First-principles data

Task: estimate the r2SCAN result for Al2Ir2La (space group I4/mmm).
Answer: elastic constant (C11) 178 GPa, elastic constant (C12) 92.3 GPa, elastic constant (C13) 126 GPa, elastic constant (C33) 195 GPa, elastic constant (C44) 28.6 GPa and elastic constant (C66) 14.1 GPa

Q: What does r2SCAN give for Sr4RhNbO8 (space group Cmmm)?
A: The elastic constant (C44) is 60.4 GPa, the elastic constant (C55) is 115 GPa and the elastic constant (C66) is 63.6 GPa.

Task: estimate the r2SCAN+rVV10 result for N2H7ZnPO4 (space group P2_1/c).
Answer: elastic constant (C11) 60.3 GPa, elastic constant (C12) 23.1 GPa, elastic constant (C13) 31.7 GPa, elastic constant (C22) 63.9 GPa, elastic constant (C23) 16.7 GPa and elastic constant (C33) 56.5 GPa

Task: estimate the r2SCAN result for PdNi4Sc5 (space group P4/mmm).
Answer: elastic constant (C11) 180 GPa, elastic constant (C12) 84.0 GPa, elastic constant (C13) 87.9 GPa, elastic constant (C33) 180 GPa, elastic constant (C44) 48.7 GPa and elastic constant (C66) 48.6 GPa

Q: What does r2SCAN+U+rVV10 give for MnF4 (space group P21/c)?
A: The elastic constant (C44) is 35.5 GPa, the elastic constant (C55) is 21.4 GPa, the elastic constant (C66) is 13.1 GPa, the elastic constant (C15) is -0.3 GPa, the elastic constant (C25) is -1.1 GPa and the elastic constant (C35) is -6.4 GPa.

Task: estimate the r2SCAN+rVV10 result for SrBaS2 (space group P4/mmm).
Answer: elastic constant (C11) 87.5 GPa, elastic constant (C12) 44.2 GPa, elastic constant (C13) 17.7 GPa, elastic constant (C33) 115 GPa, elastic constant (C44) 22.2 GPa and elastic constant (C66) 48.1 GPa

Task: estimate the r2SCAN result for Mg2K2TeO6 (space group C2/m).
Answer: elastic constant (C44) 30.9 GPa, elastic constant (C55) 23.8 GPa, elastic constant (C66) 67.4 GPa, elastic constant (C15) -5.3 GPa, elastic constant (C25) 4.9 GPa and elastic constant (C35) -2.1 GPa

Task: estimate the r2SCAN result for Zn5Au (space group P-62m).
Answer: elastic constant (C11) 185 GPa, elastic constant (C12) 63.5 GPa, elastic constant (C13) 83.9 GPa, elastic constant (C33) 172 GPa and elastic constant (C44) 57.1 GPa

Task: estimate the r2SCAN result for Pt3YBa4O12 (space group C2/m).
Answer: elastic constant (C46) 6.5 GPa

Task: estimate the r2SCAN result for Sn2TiBa3O9 (space group P-3m1).
Answer: elastic constant (C11) 310 GPa, elastic constant (C12) 95.9 GPa, elastic constant (C13) 91.0 GPa, elastic constant (C33) 315 GPa, elastic constant (C44) 103 GPa and elastic constant (C14) 6.5 GPa

Q: What does r2SCAN give for CoNiCuSe4 (space group Imma)?
A: The elastic constant (C44) is 35.9 GPa, the elastic constant (C55) is 37.3 GPa and the elastic constant (C66) is 33.7 GPa.

Q: What does r2SCAN give for Ca3Zn2Al9 (space group Immm)?
A: The elastic constant (C11) is 122 GPa, the elastic constant (C12) is 44.3 GPa, the elastic constant (C13) is 28.3 GPa, the elastic constant (C22) is 116 GPa, the elastic constant (C23) is 35.8 GPa and the elastic constant (C33) is 107 GPa.

Task: estimate the r2SCAN result for V3NbC2P2 (space group P3m1).
Answer: elastic constant (C11) 395 GPa, elastic constant (C12) 120 GPa, elastic constant (C13) 167 GPa, elastic constant (C33) 418 GPa, elastic constant (C44) 209 GPa and elastic constant (C14) -8.4 GPa

Task: estimate the r2SCAN result for RuRhSr2O8 (space group P1).
Answer: elastic constant (C11) 70.4 GPa, elastic constant (C12) 43.5 GPa, elastic constant (C13) 46.1 GPa, elastic constant (C22) 123 GPa, elastic constant (C23) 51.3 GPa and elastic constant (C33) 122 GPa

Task: estimate the r2SCAN result for Al8GaRh2 (space group C2/m).
Answer: elastic constant (C44) 65.3 GPa, elastic constant (C55) 76.2 GPa, elastic constant (C66) 59.8 GPa, elastic constant (C15) 9.4 GPa, elastic constant (C25) -8.7 GPa and elastic constant (C35) 1.9 GPa

Q: What does r2SCAN give for RuRhS4 (space group P2_1/c)?
A: The elastic constant (C11) is 333 GPa, the elastic constant (C12) is 74.1 GPa, the elastic constant (C13) is 71.3 GPa, the elastic constant (C22) is 309 GPa, the elastic constant (C23) is 84.7 GPa and the elastic constant (C33) is 289 GPa.